Calculated properties

zinc-blende ZnS (F-43m), B on Zn's site
functional: DD-RSH-CAM
remark: a charge may not be stable; this method missed its lab check on levels
emission width at 300 K (hole capture at charge 0): 0.60 eV

GaP, substitutional silver impurity at the gallium site (Ag_Ga)
functional: DD-RSH-CAM
emission width at 300 K (electron capture at charge -1): 0.22 eV

Zn2SnO4 (P4122), K on Zn's site, on the 4c site with 4 O neighbours at a mean 1.99 Å
functional: DD-RSH-CAM
remark: a lower state may be missing; a charge may not be stable; this method missed its lab check on levels
emission width at 300 K (electron capture at charge 0): 0.68 eV

GaAl3P4 (P-43m), Mn on Al's site, an ordered alloy
functional: HSE06
remark: this method missed its lab check on levels
emission width at 300 K (electron capture at charge 0): 0.28 eV

Si₂CN₄ (Aea2), substitutional copper impurity at the carbon site (Cu_C)
functional: HSE06
remark: this method missed its lab check on levels
emission width at 300 K (hole capture at charge -2): 0.66 eV

MgZnO2 (Pmc21), C on O's site, an ordered alloy, on the 2a site with 2 Mg + 2 Zn neighbours at a mean 1.98 Å
functional: DD-RSH-CAM
remark: a charge may not be stable
emission width at 300 K (hole capture at charge +3): 0.72 eV

zinc-blende GaSb (F-43m), Pd on Ga's site
functional: HSE06
remark: an unsure finite-size correction; may be too deep
emission width at 300 K (electron capture at charge 0): 0.23 eV

ordered Mg₀.₂₅Zn₀.₇₅Se (P4̄3m), substitutional phosphorus impurity at the magnesium site (P_Mg), alloy with ordered site occupancies
functional: DD-RSH-CAM
emission width at 300 K (hole capture at charge 0): 0.56 eV

CuAu-ordered GaAlAs2 (P-4m2), Pd on Ga's site, an ordered alloy
functional: HSE06
emission width at 300 K (electron capture at charge 0): 0.20 eV

GaAl7N8 (Cm), K on Ga's site, an ordered alloy
functional: HSE06
emission width at 300 K (electron capture at charge -1): 0.64 eV

ordered Mg₀.₇₅Cd₀.₂₅Te (P4̄3m), substitutional bismuth impurity at the magnesium site (Bi_Mg), alloy with ordered site occupancies
functional: HSE06
emission width at 300 K (hole capture at charge 0): 0.49 eV

ordered AlSb₀.₅As₀.₅ (P4̄m2), substitutional nickel impurity at the aluminum site (Ni_Al), alloy with ordered site occupancies
functional: HSE06
remark: this method missed its lab check on levels
emission width at 300 K (electron capture at charge 0): 0.26 eV

Ga7AlAs8 (F-43m), P on Ga's site, an ordered alloy, on the 4a site with 4 As neighbours at a mean 2.46 Å
functional: HSE06
emission width at 300 K (electron capture at charge +2): 0.23 eV

monoclinic As₂Se₃, substitutional iodine impurity at the selenium site (I_Se), occupying 4e with 2 As neighbours at an average 2.43 Å
functional: HSE06
remark: a charge may not be stable; this method missed its lab check on levels
emission width at 300 K (hole capture at charge 0): 0.36 eV

ordered In₀.₂₅Al₀.₇₅As (P4̄3m), substitutional iridium impurity at the indium site (Ir_In), alloy with ordered site occupancies
functional: HSE06
emission width at 300 K (hole capture at charge -1): 0.26 eV

ordered Ga₀.₇₅Al₀.₂₅P (P4̄3m), substitutional cobalt impurity at the gallium site (Co_Ga), alloy with ordered site occupancies
functional: HSE06
remark: this method missed its lab check on levels
emission width at 300 K (electron capture at charge 0): 0.24 eV

ZnO, substitutional ruthenium impurity at the zinc site (Ru_Zn)
functional: HSE06
emission width at 300 K (hole capture at charge +1): 0.68 eV

yttrium aluminum garnet (Y₃Al₅O₁₂), substitutional cadmium impurity at the aluminum site (Cd_Al), 16a site, CN = 6 (O), d_avg = 1.92 Å
functional: DD-RSH-CAM
remark: a lower state may be missing; a charge may not be stable; this method missed its lab check on levels
emission width at 300 K (electron capture at charge 0): 0.64 eV

Al7BN8 (Cm), Li on B's site, an ordered alloy
functional: HSE06
emission width at 300 K (electron capture at charge -1): 0.63 eV

LiNbO3-type LiTaO₃, substitutional copper impurity at the tantalum site (Cu_Ta)
functional: HSE06
remark: this method missed its lab check on levels
emission width at 300 K (electron capture at charge -2): 0.73 eV

wurtzite CdSe (P63mc), interstitial Fe
functional: HSE06
remark: a lower state may be missing; this method missed its lab check on levels
emission width at 300 K (hole capture at charge +1): 0.37 eV

AlAs, manganese in an interstitial position (Mnᵢ)
functional: HSE06
remark: a lower state may be missing; this method missed its lab check on levels
emission width at 300 K (hole capture at charge +1): 0.37 eV

hafnon (HfSiO₄), substitutional bismuth impurity at the silicon site (Bi_Si)
functional: DD-RSH-CAM
remark: this method missed its lab check on levels
emission width at 300 K (electron capture at charge 0): 0.76 eV

ordered In₀.₅Al₀.₅P (P4̄m2), platinum in an interstitial position (Ptᵢ)
functional: HSE06
remark: a lower state may be missing; this method missed its lab check on levels
emission width at 300 K (electron capture at charge +1): 0.35 eV

rhombohedral LiNbO₃ (R3c), substitutional rhenium impurity at the lithium site (Re_Li)
functional: HSE06
remark: a charge may not be stable
emission width at 300 K (hole capture at charge +3): 0.74 eV

cubic SrTiO₃ (Pm3̄m), substitutional cerium impurity at the strontium site (Ce_Sr)
functional: DD-RSH-CAM
remark: not checked against measurements
emission width at 300 K (electron capture at charge +2): 0.74 eV

ZrSiO4 (I41/amd), Ba on Zr's site
functional: DD-RSH-CAM
emission width at 300 K (electron capture at charge -1): 0.87 eV

ordered Sc₀.₁₂₅Al₀.₈₇₅N (Cm), substitutional cerium impurity at the aluminum site (Ce_Al), chemically ordered alloy, 2a site, 4 N neighbors, mean bond length 1.91 Å
functional: DD-RSH-CAM
remark: not checked against measurements
emission width at 300 K (hole capture at charge 0): 0.66 eV

rhombohedral BaTiO₃ (R3m), substitutional bismuth impurity at the barium site (Bi_Ba)
functional: DD-RSH-CAM
emission width at 300 K (hole capture at charge 0): 0.73 eV

C-type La₂O₃, substitutional niobium impurity at the lanthanum site (Nb_La), at the 24d position, 6 × O at ⟨d⟩ = 2.45 Å
functional: HSE06
remark: a charge may not be stable
emission width at 300 K (hole capture at charge +1): 0.71 eV

ordered Ga₀.₅Al₀.₅Sb (P4̄m2), substitutional iridium impurity at the aluminum site (Ir_Al), alloy with ordered site occupancies
functional: HSE06
remark: a lower state may be missing
emission width at 300 K (hole capture at charge -1): 0.19 eV